formula  space group  method  result
Pd9CuSn2  P4/mmm  MS2  D(E) averaged from about 0.4 eV below to about 0.4 eV above E_F 0.793 states/eV per atom
AgZn₅  Cmmm  r2SCAN meta-GGA  volume per atom 15 Å3/atom